We ran PBEsol on Ir/Ir(111), single adatom at a B-type step with alternating Ir and In edge atoms (remark: the same calculation in r2SCAN+rVV10 missed its lab check on barriers; the adatom is metastable, as it's lower once it enters or rearranges the surface; it may sink or react before it hops; the added element's arrangement is assumed) and found that its barrier for descending the step by exchange, from its upper edge is 0.411 eV and its Ehrlich-Schwoebel barrier by exchange (descent saddle less terrace saddle) is -0.120 eV.